Computed values

monoclinic V₂GaAlSe₈ (#5), +1.5% equibiaxial strain in (001), other strain components zero
functional: PBE0+D3(BJ)-ATM
remark: doubtful: it includes the strain energy of another functional's geometry
energy relative to the unstrained cell: 2.798 meV/atom

3R-tungsten disulphide (#160), biaxial ε∥ = +2%, (10-10) plane
functional: optB88-vdW
energy relative to the unstrained cell: 6.425 meV/atom
mean in-plane stress, positive in tension: 2.674 GPa

Ba2ZrPbO6 (Fm-3m), -2% biaxial strain in the (001) plane
functional: PET-OMat-S (machine-learned potential)
energy relative to the unstrained cell: 10.68 meV/atom
mean in-plane stress, positive in tension: -5.688 GPa

trigonal dimagnesium silicate (#164), biaxial ε∥ = +3%, (10-10) plane
functional: GGA-PBEsol
energy relative to the unstrained cell: 14.65 meV/atom
mean in-plane stress, positive in tension: 7.211 GPa

TiO2(B) (C2/m), +1.5% uniaxial strain along [010], other dimensions held
functional: PET-MAD-S 1.6 (machine-learned potential)
energy relative to the unstrained cell: 2.507 meV/atom
uniaxial stress, positive in tension: 4.411 GPa

orthorhombic Hf₂BiKO₆ (#38), biaxial ε∥ = +1.5%, (001) plane
functional: PET-OMAD-S (machine-learned potential)
energy relative to the unstrained cell: 5.591 meV/atom
mean in-plane stress, positive in tension: 4.219 GPa

Hf3ZrO8 (Pmm2), -2.4% biaxial strain in the (100) plane
functional: GGA-PBE
energy relative to the unstrained cell: 12.25 meV/atom
mean in-plane stress, positive in tension: -7.349 GPa

tetragonal magnesium difluoride, -3.6% equibiaxial strain in (001), other strain components zero
functional: PET-OMAD-S (machine-learned potential)
energy relative to the unstrained cell: 21.88 meV/atom
mean in-plane stress, positive in tension: -9.671 GPa

orthorhombic MoW₂Si₆ (#21), +1% equibiaxial strain in (010), other strain components zero
functional: PET-MAD-S 1.6 (machine-learned potential)
energy relative to the unstrained cell: 3.966 meV/atom
mean in-plane stress, positive in tension: 4.767 GPa

monoclinic NbLaBa₂O₆ (#12), biaxial ε∥ = +1.5%, (010) plane
functional: r²SCAN
energy relative to the unstrained cell: 4.737 meV/atom
mean in-plane stress, positive in tension: 3.243 GPa

monoclinic MoW₃GeSi₇ (#8), biaxial ε∥ = +2.4%, (001) plane
functional: r²SCAN
remark: doubtful
energy relative to the unstrained cell: 24.29 meV/atom

monoclinic Ga₂AlInN₃P (#6), biaxial ε∥ = -2%, (001) plane
functional: RPBE
energy relative to the unstrained cell: 9.421 meV/atom
mean in-plane stress, positive in tension: -5.045 GPa

LuAu3Al7 (R-3c), +0.5% uniaxial strain along [11-20]
functional: PET-OMat-S (machine-learned potential)
energy relative to the unstrained cell: 0.185 meV/atom
uniaxial stress, positive in tension: 0.669 GPa

Cu (Fm-3m), -3% biaxial strain in the (110) plane
functional: EAM (force field)
energy relative to the unstrained cell: 17.85 meV/atom
mean in-plane stress, positive in tension: -8.151 GPa

CdZn3SSe3 (R3m), -1% uniaxial strain along [1-100]
functional: Stillinger-Weber (force field)
energy relative to the unstrained cell: 0.717 meV/atom
uniaxial stress, positive in tension: -0.980 GPa

rhombohedral Zr₃Ge₃N₈ (#146), +2% equibiaxial strain in (0001), other strain components zero
functional: r²SCAN
energy relative to the unstrained cell: 5.785 meV/atom
mean in-plane stress, positive in tension: 3.912 GPa

orthorhombic AlFe₂B₂ (#65), biaxial ε∥ = +1.6%, (001) plane
functional: MACE-MPA-0 (machine-learned potential)
energy relative to the unstrained cell: 5.447 meV/atom
mean in-plane stress, positive in tension: 6.006 GPa

monoclinic ZnMgO₂ (#8), biaxial ε∥ = +2%, (010) plane
functional: GGA-PBEsol
energy relative to the unstrained cell: 4.824 meV/atom
mean in-plane stress, positive in tension: 3.668 GPa

GeBiSbTe₄, sheet, under an in-plane biaxial strain of +0.5%
functional: SevenNet-l3i5 (machine-learned potential)
energy relative to the unstrained cell: 0.287 meV/atom
mean in-plane stress, positive in tension: 0.398 N/m

hexagonal AgCo (#187), ε_[11-20] = -1.2%, uniaxial
functional: SevenNet-0 (machine-learned potential)
energy relative to the unstrained cell: 1.044 meV/atom
uniaxial stress, positive in tension: -1.978 GPa

rhombohedral ZnScInO₄ (#160), uniaxial strain ∥ [11-20]: +2%, transverse dimensions constant
functional: SevenNet-l3i5 (machine-learned potential)
energy relative to the unstrained cell: 3.536 meV/atom
uniaxial stress, positive in tension: 4.253 GPa

ZnSn₃O₄, sheet, under an in-plane biaxial strain of +4.5%
functional: PET-MAD-S 1.6 (machine-learned potential)
energy relative to the unstrained cell: 40.30 meV/atom
mean in-plane stress, positive in tension: 3.569 N/m

monoclinic Hg₅SeTe₄ (#8), biaxial ε∥ = -0.5%, (001) plane
functional: PET-OMat-S+D3(BJ) (machine-learned potential)
energy relative to the unstrained cell: 0.218 meV/atom
mean in-plane stress, positive in tension: -0.212 GPa

defect chalcopyrite cadmium gallium telluride (#82), ε_[001] = +0.75%, uniaxial
functional: GGA-PBEsol
energy relative to the unstrained cell: 0.150 meV/atom
uniaxial stress, positive in tension: 0.216 GPa

Sc2InGaS6 (Cm), -1% biaxial strain in the (001) plane
functional: PET-OMat-S (machine-learned potential)
energy relative to the unstrained cell: 1.141 meV/atom
mean in-plane stress, positive in tension: -0.832 GPa

trigonal ZnHgS₂ (#156), -3% equibiaxial strain in (0001), other strain components zero
functional: PET-OMat-S (machine-learned potential)
energy relative to the unstrained cell: 17.23 meV/atom
mean in-plane stress, positive in tension: -4.198 GPa

tetragonal TiWO₄ (#119), biaxial ε∥ = -2%, (001) plane
functional: PET-MAD-S 1.6 (machine-learned potential)
energy relative to the unstrained cell: 18.83 meV/atom
mean in-plane stress, positive in tension: -14.33 GPa

ZrTaVSi6 (P2), +0.75% uniaxial strain along [010]
functional: PET-MAD-S 1.6 (machine-learned potential)
energy relative to the unstrained cell: 0.846 meV/atom
uniaxial stress, positive in tension: 2.522 GPa

monoclinic Cu₃AuGe₄ (#10), ε_[100] = +1.5%, uniaxial
functional: PET-OMat-S (machine-learned potential)
energy relative to the unstrained cell: 1.290 meV/atom
uniaxial stress, positive in tension: 1.586 GPa

rhombohedral Ti₄C₃ (#160), uniaxial strain ∥ [0001]: +2%, transverse dimensions constant
functional: GFN1-xTB (tight binding)
energy relative to the unstrained cell: 5.520 meV/atom
uniaxial stress, positive in tension: 7.544 GPa

tetragonal Hf₂SrBaO₆ (#123), +1.6% equibiaxial strain in (001), other strain components zero
functional: vdW-DF-cx
energy relative to the unstrained cell: 9.430 meV/atom
mean in-plane stress, positive in tension: 6.305 GPa

rutile FeF2 (P42/mnm), +1% uniaxial strain along [100]
functional: PET-OMat-S (machine-learned potential)
energy relative to the unstrained cell: 0.184 meV/atom
uniaxial stress, positive in tension: 0.472 GPa